When an ordered monolayer of the thiol C12H26S (R-SH → RS* + H*, R = dodecyl, H* on a surface anion) on clean (1̄11) surface of monoclinic HfO₂ is calculated with optB88-vdW on rev-vdW-DF2 geometries (remark: this kind of calculation missed its lab check; at one density or more, protons moved, so the layer isn't quite the equation's product), the most favorable packing density by energy per molecule (2.29 or 4.58) is 2.29 molecules/nm².